Computed values

MgHfO3 [No. 148], (0001) face, top layer Mg, then 3 O
functional: r²SCAN
outer atoms move out from slab middle (Mg): -0.59 Å

Ti2Te3 [P21/m], (10-2) surface, ending in Te over Te, Ti and Ti
functional: r²SCAN+rVV10
outer atoms move out from slab middle (Te): -0.62 Å

BaPtAs [No. 198], (110) face, top layer Ba, then BaPtAs
functional: r²SCAN+rVV10
outer atoms move out from slab middle (Ba): -0.21 Å

Rb2AgCl3 [No. 62], (101) face, top layer Rb, then Cl, Cl and Cl
functional: r²SCAN+rVV10
outer atoms move out from slab middle (Rb): -0.33 Å

BaSeF6 [No. 166], (11-20) face, top layer 2 F, then BaSeF2
functional: r²SCAN
outer atoms move out from slab middle (F): 0.06 Å

EuAl2Ge [No. 62], (001) face, top layer Al, then EuGe
functional: r²SCAN
outer atoms move out from slab middle (Al): 0.14 Å

NbGa2Al [No. 119], (112) face, top layer NbGa2Al, then NbGa2Al
functional: r²SCAN
outer atoms move out from slab middle (Nb): -0.09 Å
outer atoms move out from slab middle (Al): 0.01 Å

C2H4CuN8O2 [No. 2], (10-1) face, top layer H, then N
functional: r²SCAN+rVV10
outer atoms move out from slab middle (H): -0.51 Å

SrBON [No. 14], (011) face, top layer SrN, then SrO
functional: r²SCAN
outer atoms move out from slab middle (N): -0.09 Å
outer atoms move out from slab middle (Sr): -0.23 Å

LiGaSiO4 [No. 33], (110) face, top layer Li, then O and LiO
functional: r²SCAN
outer atoms move out from slab middle (Li): -0.06 Å

Tutton salt Cs2Cr(SO4)2·6H2O, (010) face, top layer O, then H
functional: r²SCAN+U
outer atoms move out from slab middle (O): 0.01 Å

Ru [No. 194], (10-10) face, top layer Ru, then 2 Ru
functional: r²SCAN
outer atoms move out from slab middle (Ru): -0.07 Å

Y2O2(CN2) [P63/mmc], (0001) surface, ending in O over Y
functional: r²SCAN
outer atoms move out from slab middle (O): 0.04 Å

YScGeO5 [No. 15], (100) face, top layer O, then O and YScGeO
functional: r²SCAN
outer atoms move out from slab middle (O): -0.04 Å

GaAlO2 [No. 166], (0001) face, top layer a half-occupied layer of Ga, then O
functional: r²SCAN
outer atoms move out from slab middle (Ga): -0.38 Å

LaRh [No. 63], (001) face, top layer a half-occupied layer of LaRh, then LaRh
functional: r²SCAN
outer atoms move out from slab middle (La): -0.27 Å
outer atoms move out from slab middle (Rh): -0.42 Å

MnSnF6 [R-3], (01-12) surface, ending in F over 2 F
functional: r²SCAN+U
outer atoms move out from slab middle (F): 0.02 Å

Er3CuSiS7 [No. 173], (11-20) face, top layer Er, then ErS
functional: r²SCAN
outer atoms move out from slab middle (Er): -0.38 Å

BiAlIrO6 [No. 163], (10-10) face, top layer a half-occupied layer of Bi2O4, then AlIr
functional: r²SCAN
outer atoms move out from slab middle (Bi): -0.14 Å

Ag2ZrTe3 [No. 12], (100) face, top layer Ag, then Te
functional: r²SCAN+rVV10
outer atoms move out from slab middle (Ag): -0.30 Å

pyrochlore Lu2Ti2O7 [Fd-3m], (110) surface, ending in half a plane of LuTi over 2 O
functional: r²SCAN
outer atoms move out from slab middle (Ti): -0.12 Å
outer atoms move out from slab middle (Lu): -0.15 Å

SrCu2GeS4 [P3221], (01-12) surface, ending in S over CuS
functional: r²SCAN
outer atoms move out from slab middle (S): -0.02 Å

ScGe [No. 63], (001) face, top layer ScGe, then ScGe
functional: r²SCAN
outer atoms move out from slab middle (Sc): -0.03 Å
outer atoms move out from slab middle (Ge): 0.17 Å

Ti3W [No. 11], (20-3) face, top layer Ti (out of Ti3W), then Ti2W (out of Ti3W) and Ti3W
functional: r²SCAN
outer atoms move out from slab middle (Ti): -0.20 Å

Sr4Sn3O10 [No. 139], (001) face, top layer O, then Sr
functional: r²SCAN
outer atoms move out from slab middle (O): -0.01 Å

MgMnGe [No. 129], (101) face, top layer Mg, then Mn
functional: r²SCAN
outer atoms move out from slab middle (Mg): -0.45 Å

ferrite (Fe), (211) face, top layer Fe, then Fe
functional: r²SCAN
outer atoms move out from slab middle (Fe): -0.08 Å

Ba2MnSi2O7 [No. 15], (010) face, top layer 2 Ba, then 2 O
functional: r²SCAN+U
outer atoms move out from slab middle (Ba): -0.37 Å

DyAuAl [No. 62], (001) face, top layer Dy, then Au
functional: r²SCAN
outer atoms move out from slab middle (Dy): -0.18 Å

YPd [No. 63], (110) face, top layer Y, then Pd
functional: r²SCAN
outer atoms move out from slab middle (Y): -0.17 Å

hexagonal perovskite Ba5Ta4O15, (0001) face, top layer Ba, then 3 O
functional: r²SCAN
outer atoms move out from slab middle (Ba): -0.24 Å

Ti3O3N2 [Cmcm], (100) surface, ending in Ti3O3N2 over Ti3O3N2
functional: r²SCAN
outer atoms move out from slab middle (Ti): -0.13 Å
outer atoms move out from slab middle (N): 0.01 Å